DFT results

r²SCAN+rVV10 gives amorphous Si30.4Sr8.1La4.3O21.2N36.1 (remark: a learned potential made the glass) a harmonic vibrational heat capacity per unit mass at 100 K of 0.194 kJ/(kg K), a harmonic vibrational heat capacity per unit mass at 150 K of 0.299 kJ/(kg K), a harmonic vibrational heat capacity per unit mass at 200 K of 0.388 kJ/(kg K), a harmonic vibrational heat capacity per unit mass at 250 K of 0.464 kJ/(kg K), a harmonic vibrational heat capacity per unit mass at room temperature of 0.526 kJ/(kg K) and a harmonic vibrational heat capacity per unit mass at 400 K of 0.617 kJ/(kg K).
r²SCAN+rVV10 predicts that amorphous Hf75Nb25 oxide (remark: a learned potential made the glass) has a harmonic vibrational heat capacity per unit mass at 500 K of 0.362 kJ/(kg K) and a harmonic vibrational heat capacity per unit mass at 600 K of 0.375 kJ/(kg K).
r²SCAN+rVV10 gives amorphous Si55B45 oxynitride with 50% N (remark: a learned potential made the glass; the cells have voids) a harmonic vibrational heat capacity per unit mass at 500 K of 1.07 kJ/(kg K) and a harmonic vibrational heat capacity per unit mass at 600 K of 1.16 kJ/(kg K).
r²SCAN+rVV10 predicts that amorphous Bi25.9Al9.9Zn5.3O58.9 (remark: a learned potential made the glass) has a harmonic vibrational heat capacity per unit mass at 100 K of 0.145 kJ/(kg K), a harmonic vibrational heat capacity per unit mass at 150 K of 0.197 kJ/(kg K), a harmonic vibrational heat capacity per unit mass at 200 K of 0.235 kJ/(kg K), a harmonic vibrational heat capacity per unit mass at 250 K of 0.264 kJ/(kg K), a harmonic vibrational heat capacity per unit mass at room temperature of 0.285 kJ/(kg K) and a harmonic vibrational heat capacity per unit mass at 400 K of 0.311 kJ/(kg K).
r²SCAN+rVV10 gives amorphous silicon-arsenic-selenium (25 at.% Si, 5 at.% As and 70 at.% Se) (remark: a learned potential made the glass) a harmonic vibrational heat capacity per unit mass at 100 K of 0.224 kJ/(kg K), a harmonic vibrational heat capacity per unit mass at 150 K of 0.275 kJ/(kg K), a harmonic vibrational heat capacity per unit mass at 200 K of 0.307 kJ/(kg K), a harmonic vibrational heat capacity per unit mass at 250 K of 0.328 kJ/(kg K), a harmonic vibrational heat capacity per unit mass at room temperature of 0.341 kJ/(kg K) and a harmonic vibrational heat capacity per unit mass at 400 K of 0.355 kJ/(kg K).
r²SCAN+rVV10 predicts that amorphous Ti-doped Ta2O5 (9 cation % Ti) (remark: a learned potential made the glass) has a harmonic vibrational heat capacity per unit mass at 100 K of 0.132 kJ/(kg K), a harmonic vibrational heat capacity per unit mass at 150 K of 0.193 kJ/(kg K), a harmonic vibrational heat capacity per unit mass at 200 K of 0.241 kJ/(kg K), a harmonic vibrational heat capacity per unit mass at 250 K of 0.278 kJ/(kg K), a harmonic vibrational heat capacity per unit mass at room temperature of 0.305 kJ/(kg K) and a harmonic vibrational heat capacity per unit mass at 400 K of 0.342 kJ/(kg K).
r²SCAN+rVV10 gives amorphous Hf-doped Al2O3 (5 cation % Hf) (remark: a learned potential made the glass) a harmonic vibrational heat capacity per unit mass at 500 K of 0.891 kJ/(kg K) and a harmonic vibrational heat capacity per unit mass at 600 K of 0.938 kJ/(kg K).
r²SCAN+rVV10 gives amorphous indium-germanium-selenium-sulfur (14 at.% In, 22 at.% Ge, 6 at.% Se and 58 at.% S) (remark: a learned potential made the glass) a harmonic vibrational heat capacity per unit mass at 500 K of 0.433 kJ/(kg K) and a harmonic vibrational heat capacity per unit mass at 600 K of 0.438 kJ/(kg K).
r²SCAN+rVV10 gives amorphous Si25.8B9.1O65.2 (remark: a learned potential made the glass; the cells have voids) a harmonic vibrational heat capacity per unit mass at 100 K of 0.273 kJ/(kg K), a harmonic vibrational heat capacity per unit mass at 150 K of 0.423 kJ/(kg K), a harmonic vibrational heat capacity per unit mass at 200 K of 0.552 kJ/(kg K), a harmonic vibrational heat capacity per unit mass at 250 K of 0.664 kJ/(kg K), a harmonic vibrational heat capacity per unit mass at room temperature of 0.760 kJ/(kg K) and a harmonic vibrational heat capacity per unit mass at 400 K of 0.910 kJ/(kg K).
r²SCAN+rVV10 predicts that amorphous C:H (18 at.% H, 2.378 g/cc) (remark: a learned potential made the glass) has a harmonic vibrational heat capacity per unit mass at 500 K of 1.38 kJ/(kg K) and a harmonic vibrational heat capacity per unit mass at 600 K of 1.58 kJ/(kg K).
r²SCAN+rVV10 predicts that amorphous Si0.247C0.753:H (11 at.% H, 2.117 g/cc) (remark: a learned potential made the glass) has a harmonic vibrational heat capacity per unit mass at 500 K of 1.18 kJ/(kg K) and a harmonic vibrational heat capacity per unit mass at 600 K of 1.29 kJ/(kg K).
r²SCAN+rVV10 gives amorphous Hf/Sc-doped Ta2O5 (13 cation % Hf and 7 cation % Sc) (remark: a learned potential made the glass) a harmonic vibrational heat capacity per unit mass at 500 K of 0.353 kJ/(kg K) and a harmonic vibrational heat capacity per unit mass at 600 K of 0.366 kJ/(kg K).
r²SCAN+rVV10 gives amorphous Si23P7Sr3.3O66.7 (remark: a learned potential made the glass; the cells have voids) a harmonic vibrational heat capacity per unit mass at 500 K of 0.885 kJ/(kg K) and a harmonic vibrational heat capacity per unit mass at 600 K of 0.942 kJ/(kg K).
r²SCAN+rVV10 predicts that amorphous Nb16.7La9Al7.7O66.7 (remark: a learned potential made the glass) has a harmonic vibrational heat capacity per unit mass at 100 K of 0.192 kJ/(kg K), a harmonic vibrational heat capacity per unit mass at 150 K of 0.286 kJ/(kg K), a harmonic vibrational heat capacity per unit mass at 200 K of 0.359 kJ/(kg K), a harmonic vibrational heat capacity per unit mass at 250 K of 0.414 kJ/(kg K), a harmonic vibrational heat capacity per unit mass at room temperature of 0.455 kJ/(kg K) and a harmonic vibrational heat capacity per unit mass at 400 K of 0.510 kJ/(kg K).
r²SCAN+rVV10 predicts that amorphous silicon-arsenic-selenium (21 at.% Si, 46 at.% As and 33 at.% Se) (remark: a learned potential made the glass) has a harmonic vibrational heat capacity per unit mass at 100 K of 0.222 kJ/(kg K), a harmonic vibrational heat capacity per unit mass at 150 K of 0.278 kJ/(kg K), a harmonic vibrational heat capacity per unit mass at 200 K of 0.311 kJ/(kg K), a harmonic vibrational heat capacity per unit mass at 250 K of 0.330 kJ/(kg K), a harmonic vibrational heat capacity per unit mass at room temperature of 0.342 kJ/(kg K) and a harmonic vibrational heat capacity per unit mass at 400 K of 0.356 kJ/(kg K).
r²SCAN+rVV10 predicts that amorphous In21Ge8.1Sn4.8Si2.9O63.2 (remark: a learned potential made the glass) has a harmonic vibrational heat capacity per unit mass at 100 K of 0.174 kJ/(kg K), a harmonic vibrational heat capacity per unit mass at 150 K of 0.255 kJ/(kg K), a harmonic vibrational heat capacity per unit mass at 200 K of 0.317 kJ/(kg K), a harmonic vibrational heat capacity per unit mass at 250 K of 0.364 kJ/(kg K), a harmonic vibrational heat capacity per unit mass at room temperature of 0.399 kJ/(kg K) and a harmonic vibrational heat capacity per unit mass at 400 K of 0.446 kJ/(kg K).
r²SCAN+rVV10 predicts that amorphous (Ti0.72Si0.28)O2 (remark: a learned potential made the glass) has a harmonic vibrational heat capacity per unit mass at 100 K of 0.248 kJ/(kg K), a harmonic vibrational heat capacity per unit mass at 150 K of 0.398 kJ/(kg K), a harmonic vibrational heat capacity per unit mass at 200 K of 0.520 kJ/(kg K), a harmonic vibrational heat capacity per unit mass at 250 K of 0.616 kJ/(kg K), a harmonic vibrational heat capacity per unit mass at room temperature of 0.690 kJ/(kg K) and a harmonic vibrational heat capacity per unit mass at 400 K of 0.791 kJ/(kg K).
r²SCAN+rVV10 predicts that amorphous Nb57Ti37Ta6 oxide (remark: a learned potential made the glass) has a harmonic vibrational heat capacity per unit mass at 500 K of 0.613 kJ/(kg K) and a harmonic vibrational heat capacity per unit mass at 600 K of 0.636 kJ/(kg K).
r²SCAN+rVV10 predicts that amorphous Si23Ca18.1O48.3N10.6 (remark: a learned potential made the glass) has a harmonic vibrational heat capacity per unit mass at 100 K of 0.276 kJ/(kg K), a harmonic vibrational heat capacity per unit mass at 150 K of 0.429 kJ/(kg K), a harmonic vibrational heat capacity per unit mass at 200 K of 0.550 kJ/(kg K), a harmonic vibrational heat capacity per unit mass at 250 K of 0.645 kJ/(kg K), a harmonic vibrational heat capacity per unit mass at room temperature of 0.722 kJ/(kg K) and a harmonic vibrational heat capacity per unit mass at 400 K of 0.832 kJ/(kg K).
r²SCAN+rVV10 predicts that amorphous antimony-tellurium-sulfur (33 at.% Sb, 31 at.% Te and 36 at.% S) (remark: a learned potential made the glass) has a harmonic vibrational heat capacity per unit mass at 500 K of 0.268 kJ/(kg K) and a harmonic vibrational heat capacity per unit mass at 600 K of 0.270 kJ/(kg K).
r²SCAN+rVV10 gives amorphous Nb19.4Si7.4La4O69.2 (remark: a learned potential made the glass) a harmonic vibrational heat capacity per unit mass at 100 K of 0.203 kJ/(kg K), a harmonic vibrational heat capacity per unit mass at 150 K of 0.302 kJ/(kg K), a harmonic vibrational heat capacity per unit mass at 200 K of 0.379 kJ/(kg K), a harmonic vibrational heat capacity per unit mass at 250 K of 0.438 kJ/(kg K), a harmonic vibrational heat capacity per unit mass at room temperature of 0.484 kJ/(kg K) and a harmonic vibrational heat capacity per unit mass at 400 K of 0.547 kJ/(kg K).
r²SCAN+rVV10 gives amorphous Zn25.7Ga14.2Si4.4O55.8 (remark: a learned potential made the glass) a harmonic vibrational heat capacity per unit mass at 100 K of 0.233 kJ/(kg K), a harmonic vibrational heat capacity per unit mass at 150 K of 0.333 kJ/(kg K), a harmonic vibrational heat capacity per unit mass at 200 K of 0.410 kJ/(kg K), a harmonic vibrational heat capacity per unit mass at 250 K of 0.468 kJ/(kg K), a harmonic vibrational heat capacity per unit mass at room temperature of 0.511 kJ/(kg K) and a harmonic vibrational heat capacity per unit mass at 400 K of 0.568 kJ/(kg K).
r²SCAN+rVV10 predicts that amorphous B19.2Si14.8P2.2O63.8 (remark: a learned potential made the glass; the cells have voids) has a harmonic vibrational heat capacity per unit mass at 500 K of 1.07 kJ/(kg K) and a harmonic vibrational heat capacity per unit mass at 600 K of 1.16 kJ/(kg K).
r²SCAN+rVV10 predicts that amorphous Al62Si21B17 oxynitride with 47% N (remark: a learned potential made the glass) has a harmonic vibrational heat capacity per unit mass at 500 K of 1.03 kJ/(kg K) and a harmonic vibrational heat capacity per unit mass at 600 K of 1.10 kJ/(kg K).